Computed values

Within r2SCAN + T-matrix and Boltzmann transport, La on Ga's site in α-Ga2O3 [R-3c] (neutral, La relaxed off the site, 1e20 defects/cm³, averaged over directions) (remark: this method missed its lab check; the change in the bonds probably reaches beyond the atoms calculated) is found to have a phonon thermal conductivity at room temperature with mean free paths limited to 20 nm by boundary scattering of 5.23 W m⁻¹ K⁻¹, a phonon thermal conductivity at room temperature with mean free paths limited to 100 nm by boundary scattering of 7.69 W m⁻¹ K⁻¹ and a phonon thermal conductivity at room temperature with mean free paths limited to 1000 nm by boundary scattering of 11.1 W m⁻¹ K⁻¹.
Within PBEsol (partly with r2SCAN force constants) + T-matrix and Boltzmann transport, an As interstitial in zinc-blende boron monophosphide [F-43m] (charge state +1, free-carrier scattering neglected) (remark: the same calculation in r2SCAN missed its lab check on dopants that give free carriers; from a small supercell, whose images affect the defect strongly) is found to have a lattice thermal conductivity at room temperature for a defect concentration of 1 × 10¹⁷ cm⁻³ of 488 W m⁻¹ K⁻¹, a 300 K lattice thermal conductivity at a defect density of 1E18 cm-3 of 439 W m⁻¹ K⁻¹, a phononic thermal conductivity at room temperature with 1 × 10¹⁹ defects per cubic centimetre of 292 W m⁻¹ K⁻¹ and a phononic thermal conductivity at room temperature with 1 × 10²⁰ defects per cubic centimeter of 123 W m⁻¹ K⁻¹.
Within r2SCAN + T-matrix and Boltzmann transport, Na on In's site in ZnInGaO4 [R3m] (ordered model, charge -2, no free-carrier scattering, 1e20 defects/cm³) (remark: this method missed its lab check on dopants that give free carriers; the defect's scattering is probably a little low; the change in the bonds probably reaches beyond the atoms calculated; the real, disordered material conducts heat much less well) is found to have a c-axis lattice thermal conductivity κL at room temperature of 15.5 W m⁻¹ K⁻¹.
Substitutional Nb in germanium (Ge) (q = +1, Nb relaxed into a vacancy–Nb_i-like complex, phonon–electron scattering omitted, n_def = 1 × 10^20 cm^-3) was studied in r2SCAN + T-matrix and Boltzmann transport (remark: this method missed its lab check on dopants that give free carriers; rough, as its electronic state depends on the k-points), where its lattice thermal conductivity at room temperature with defect scattering from the mass difference only equals 58.6 W m⁻¹ K⁻¹ and its lattice thermal conductivity κL at room temperature including only the force-constant perturbation of the defect equals 29.4 W m⁻¹ K⁻¹.
Within r2SCAN + T-matrix and Boltzmann transport, a Fe interstitial in indium mononitride (InN) (orientation-averaged, defect charge +2, spin moment 4 μB, concentration 1·10²⁰ cm⁻³, neglecting scattering by free electrons and holes) (remark: this method missed its lab check on dopants that give free carriers; the defect's scattering is probably a little low; leaves out scattering by the defect's spin or reorientation) is found to have a phonon thermal conductivity at room temperature with mean free paths limited to 20 nm by boundary scattering of 8.48 W m⁻¹ K⁻¹, a phonon thermal conductivity at room temperature with mean free paths limited to 100 nm by boundary scattering of 16.6 W m⁻¹ K⁻¹ and a phonon thermal conductivity at room temperature with mean free paths limited to 1000 nm by boundary scattering of 30.8 W m⁻¹ K⁻¹.
Within PBEsol (partly with r2SCAN force constants) + T-matrix and Boltzmann transport, Te-site H in zinc telluride (ZnTe) (q = +1, H relaxed into a vacancy–H_i-like complex, phonon–electron scattering omitted, n_def = 1 × 10^20 cm^-3) (remark: the same calculation in r2SCAN missed its lab check on dopants that give free carriers; the defect's scattering is probably a little low) is found to have a lattice thermal conductivity κL at room temperature including only the force-constant perturbation of the defect of 6.47 W m⁻¹ K⁻¹.
Within HSE06 (partly with r2SCAN force constants) + T-matrix and Boltzmann transport, Pt on Al's site in α-Al2O3 [R-3c] (charge -3, Pt relaxed off the site, no free-carrier scattering, averaged over directions) (remark: the same calculation in r2SCAN missed its lab check on dopants that give free carriers; the defect's scattering is probably a little low; may not be converged in the phonon mesh; rough, as it's largely extrapolated to long waves) is found to have a phonon thermal conductivity at room temperature and a defect density of 1 × 10²¹ cm⁻³ of 6.65 W m⁻¹ K⁻¹.
A Si interstitial in gallium monoarsenide (GaAs) (uncharged defects, concentration 1×10^20 cm^-3) was studied in r2SCAN + T-matrix and Boltzmann transport (remark: this method missed its lab check; its structure depends on the supercell's size), where its phonon thermal conductivity at room temperature with mean free paths limited to 20 nm by boundary scattering equals 4.94 W m⁻¹ K⁻¹, its phonon thermal conductivity at room temperature with mean free paths limited to 100 nm by boundary scattering equals 8.29 W m⁻¹ K⁻¹ and its phonon thermal conductivity at room temperature with mean free paths limited to 1000 nm by boundary scattering equals 11.2 W m⁻¹ K⁻¹.
Al-site Ce in aluminium nitride (AlN) (1 × 10²⁰ cm⁻³ neutral defects, each with 1 unpaired spin) was studied in HSE06 (partly with r2SCAN force constants) + T-matrix and Boltzmann transport (remark: the same calculation in r2SCAN missed its lab check; leaves out scattering by the defect's spin or reorientation), where its κL (⊥ c, 300 K) equals 107 W m⁻¹ K⁻¹ and its c-axis lattice thermal conductivity κL at room temperature equals 111 W m⁻¹ K⁻¹.
As-site H in indium monoarsenide (InAs) (charge state 0, optimized geometry with off-center H, similar to an interstitial-vacancy complex) was studied in HSE06 (partly with r2SCAN force constants) + T-matrix and Boltzmann transport (remark: the same calculation in r2SCAN missed its lab check; from a small supercell, whose images affect the defect strongly), where its lattice thermal conductivity at room temperature for a defect concentration of 1 × 10¹⁷ cm⁻³ equals 27.1 W m⁻¹ K⁻¹, its 300 K lattice thermal conductivity at a defect density of 1E18 cm-3 equals 26.2 W m⁻¹ K⁻¹, its phononic thermal conductivity at room temperature with 1 × 10¹⁹ defects per cubic centimetre equals 20.8 W m⁻¹ K⁻¹, its phononic thermal conductivity at room temperature with 1 × 10²⁰ defects per cubic centimeter equals 10.5 W m⁻¹ K⁻¹ and its phonon thermal conductivity at room temperature and a defect density of 1 × 10²¹ cm⁻³ equals 4.21 W m⁻¹ K⁻¹.
Within HSE06 (partly with r2SCAN force constants) + T-matrix and Boltzmann transport, interstitial Na in wurtzite GaN [P63mc] (charge +1, no free-carrier scattering, 1e20 defects/cm³, averaged over directions) (remark: the same calculation in r2SCAN missed its lab check on dopants that give free carriers; the defect's scattering is probably a little low) is found to have a phonon thermal conductivity at room temperature including only the defect's force-constant perturbation and not its mass of 149 W m⁻¹ K⁻¹.
Al-site C in aluminium antimonide (AlSb) (charge state -1, free-carrier scattering neglected) was studied in PBEsol (partly with r2SCAN force constants) + T-matrix and Boltzmann transport (remark: the same calculation in r2SCAN missed its lab check on dopants that give free carriers; the defect's scattering is probably a little low; from a small supercell, whose images affect the defect strongly), where its lattice thermal conductivity at room temperature for a defect concentration of 1 × 10¹⁷ cm⁻³ equals 40.7 W m⁻¹ K⁻¹, its 300 K lattice thermal conductivity at a defect density of 1E18 cm-3 equals 40.5 W m⁻¹ K⁻¹, its phononic thermal conductivity at room temperature with 1 × 10¹⁹ defects per cubic centimetre equals 38.0 W m⁻¹ K⁻¹, its phononic thermal conductivity at room temperature with 1 × 10²⁰ defects per cubic centimeter equals 25.8 W m⁻¹ K⁻¹ and its phonon thermal conductivity at room temperature and a defect density of 1 × 10²¹ cm⁻³ equals 9.75 W m⁻¹ K⁻¹.
Within PBEsol (partly with r2SCAN force constants) + T-matrix and Boltzmann transport, O-site As in monoclinic hafnium(IV) oxide (3-fold O site, q = +1, relaxed to an off-site As_i–V_O-like geometry, no phonon–carrier scattering, defect density 1e20 cm⁻³, isotropic average) (remark: the same calculation in r2SCAN missed its lab check on dopants that give free carriers; the defect's scattering is probably a little low; the host's anharmonic force constants fit less well than usual) is found to have a phonon thermal conductivity at room temperature with mean free paths limited to 20 nm by boundary scattering of 4.27 W m⁻¹ K⁻¹, a phonon thermal conductivity at room temperature with mean free paths limited to 100 nm by boundary scattering of 5.98 W m⁻¹ K⁻¹ and a phonon thermal conductivity at room temperature with mean free paths limited to 1000 nm by boundary scattering of 7.95 W m⁻¹ K⁻¹.
Within PBEsol (partly with r2SCAN force constants) + T-matrix and Boltzmann transport, C on Zn's site in zinc-blende ZnSe [F-43m] (neutral) (remark: the same calculation in r2SCAN missed its lab check; from a small supercell, whose images affect the defect strongly) is found to have a lattice thermal conductivity at room temperature for a defect concentration of 1 × 10¹⁷ cm⁻³ of 18.1 W m⁻¹ K⁻¹, a 300 K lattice thermal conductivity at a defect density of 1E18 cm-3 of 17.9 W m⁻¹ K⁻¹, a phononic thermal conductivity at room temperature with 1 × 10¹⁹ defects per cubic centimetre of 16.3 W m⁻¹ K⁻¹, a phononic thermal conductivity at room temperature with 1 × 10²⁰ defects per cubic centimeter of 10.5 W m⁻¹ K⁻¹ and a phonon thermal conductivity at room temperature and a defect density of 1 × 10²¹ cm⁻³ of 4.23 W m⁻¹ K⁻¹.
Pt on Zn's site in wurtzite ZnO [P63mc] (charge -1, 1 unpaired electron, Pt relaxed off the site, no free-carrier scattering, 1e20 defects/cm³, averaged over directions) was studied in r2SCAN + T-matrix and Boltzmann transport (remark: this method missed its lab check on dopants that give free carriers; leaves out scattering by the defect's spin or reorientation), where its lattice thermal conductivity at room temperature with defect scattering from the mass difference only equals 30.7 W m⁻¹ K⁻¹.
Within r2SCAN + T-matrix and Boltzmann transport, In-site Mn in bixbyite diindium trioxide [Ia-3] (C2-symmetric In site, charge +2, 2 unpaired electrons, free-carrier scattering excluded, 1×10²⁰ defects cm⁻³) (remark: this method missed its lab check on dopants that give free carriers; the defect's scattering is probably a little low; leaves out scattering by the defect's spin or reorientation; sensitive to a small gap between the defect's levels) is found to have a phonon thermal conductivity at room temperature with mean free paths limited to 20 nm by boundary scattering of 3.37 W m⁻¹ K⁻¹, a phonon thermal conductivity at room temperature with mean free paths limited to 100 nm by boundary scattering of 5.50 W m⁻¹ K⁻¹ and a phonon thermal conductivity at room temperature with mean free paths limited to 1000 nm by boundary scattering of 9.30 W m⁻¹ K⁻¹.